When In2GaAlS6 (P-6m2) (1 GPa) is calculated with PBEsol, the electron effective mass is 0.10 electron masses.